DFT results

r2SCAN run on cubic W₆NiGa in Pm3̄ finished: N(E) within ~0.2 eV of EF = 0.527 states/eV per atom
OFR2 run on rhombohedral SbInPAs in R3m, P = 2 GPa finished: N(E) within ~0.2 eV of EF = 0.186 states/eV per atom, mean Fermi speed = 4.929 10⁵ m/s
LAK run on tetragonal Lu₂Ni₄InSi₃ in P4̄m2, in the unit cell of La₂Ni₄InSi₃ finished: N(E) within ~0.2 eV of EF = 0.538 states/eV per atom
r2SCAN run on tetragonal RuGe₂ in P4/mmm finished: N(E) within ~0.2 eV of EF = 0.220 states/eV per atom, mean Fermi speed = 3.273 10⁵ m/s, GH = 75.91 GPa, polycrystalline Young's modulus (Hill) = 194.0 GPa, stiffness matrix element C11 = 273.1 GPa, stiffness matrix element C12 = 71.15 GPa
PBEsol run on Ni3In in P63/mmc finished: N(E) within ~0.2 eV of EF = 1.108 states/eV per atom, spin polarization P close to the Fermi level = -39.37 %, maximum atom-resolved spin moment = 0.180 Bohr magnetons
HSE06 run on tetragonal MnFe₅Cd₄ in P4/mmm, in the unit cell of MnFe₅Ga₄ finished: N(E) within ~0.2 eV of EF = 0.345 states/eV per atom, spin polarization P close to the Fermi level = -19.74 %, maximum atom-resolved spin moment = 2.918 Bohr magnetons
OFR2 run on TaAu5 in P4/mmm, +1.5% uniaxial strain along [100] finished: N(E) within ~0.2 eV of EF = 0.433 states/eV per atom, total energy per atom referenced to zero strain = 1.212 meV per atom, stress along the uniaxial loading direction (positive for tension) = 1.577 GPa
r2SCAN run on tetragonal PtRhCo₈ in P4/m finished: N(E) within ~0.2 eV of EF = 0.882 states/eV per atom, spin polarization P close to the Fermi level = -63.22 %, maximum atom-resolved spin moment = 1.984 Bohr magnetons
LDA run on trigonal WTiS₂Se₂ in P3m1 finished: N(E) within ~0.2 eV of EF = 0.330 states/eV per atom
r2SCAN run on orthorhombic YbNiIn₂ in Cmcm, uniaxially strained by -1% along [010] finished: N(E) within ~0.2 eV of EF = 2.311 states/eV per atom, total energy per atom referenced to zero strain = 0.380 meV per atom, stress along the uniaxial loading direction (positive for tension) = -0.753 GPa
PBEsol run on Co2S3 in R-3c, on the lattice of Mn2S3 finished: N(E) within ~0.2 eV of EF = 0.251 states/eV per atom
r2SCAN+rVV10+SOC run on Ta7Ni in Im-3m, +0.75% biaxial strain in the (110) plane finished: N(E) within ~0.2 eV of EF = 1.025 states/eV per atom
rVV10 run on trigonal TaPt₂SSe₅ in P3m1 finished: N(E) within ~0.2 eV of EF = 0.304 states/eV per atom, GH = 25.72 GPa, polycrystalline Young's modulus (Hill) = 64.95 GPa, stiffness matrix element C11 = 136.7 GPa, stiffness matrix element C12 = 42.84 GPa, stiffness matrix element C13 = 25.65 GPa
PBEsol run on hexagonal La₂PtAs₂ in P6₃/mmc, ε_biax = +1.5% in the (0001) plane finished: N(E) within ~0.2 eV of EF = 0.142 states/eV per atom, total energy per atom referenced to zero strain = 6.205 meV per atom, average in-plane stress (tensile positive) = 2.770 GPa
vdW-DF run on hexagonal HfTaAl in P6₃/mmc finished: N(E) within ~0.2 eV of EF = 0.397 states/eV per atom, GH = 65.85 GPa, polycrystalline Young's modulus (Hill) = 170.7 GPa, stiffness matrix element C11 = 237.1 GPa, stiffness matrix element C12 = 119.6 GPa, stiffness matrix element C13 = 59.66 GPa
HSE12 run on Hf2Se3 in C2/m, on the lattice of Hf2S3 finished: N(E) within ~0.2 eV of EF = 0.307 states/eV per atom
r2SCAN run on tetragonal Ce₂Pt₄ZnAl₃ in P4̄m2 finished: N(E) within ~0.2 eV of EF = 1.336 states/eV per atom, spin polarization P close to the Fermi level = 46.40 %, maximum atom-resolved spin moment = 0.604 Bohr magnetons
PBEsol run on orthorhombic In₄NAs₃ in Pmm2, ε_biax = +0.75% in the (001) plane finished: N(E) within ~0.2 eV of EF = 0.047 states/eV per atom, total energy per atom referenced to zero strain = 0.571 meV per atom, average in-plane stress (tensile positive) = 0.559 GPa
MS1 run on trigonal Sn₃S₃Se₂Te in P3m1 finished: N(E) within ~0.2 eV of EF = 0.140 states/eV per atom
SG4 run on tetragonal TiNi₆Sb in P4/mmm finished: N(E) within ~0.2 eV of EF = 0.521 states/eV per atom
rev-vdW-DF2 run on monoclinic FeTe₃ in P2₁/m, in the unit cell of TiTe₃ finished: N(E) within ~0.2 eV of EF = 0.735 states/eV per atom
LDA run on NaCl-type gallium telluride, uniaxially strained by -0.75% along [001] finished: N(E) within ~0.2 eV of EF = 0.376 states/eV per atom, mean Fermi speed = 12.01 10⁵ m/s, total energy per atom referenced to zero strain = 0.283 meV per atom, stress along the uniaxial loading direction (positive for tension) = -0.605 GPa
HSE06 run on cubic PuRh₃ in Pm3̄m, ε_biax = +1.2% in the (111) plane (remark: doubtful: the cells may be in different spin or electronic states, so their differences needn't come from the stated change) finished: N(E) within ~0.2 eV of EF = 0.840 states/eV per atom, mean Fermi speed = 3.917 10⁵ m/s, total energy per atom referenced to zero strain = -73.16 meV per atom, average in-plane stress (tensile positive) = 5.220 GPa
rev-vdW-DF2 run on trigonal YScAu₂Ge₂ in P3m1 (remark: doubtful: the average over energy may be far from the value at the Fermi level itself, and can even change the other way) finished: N(E) within ~0.2 eV of EF = 0.293 states/eV per atom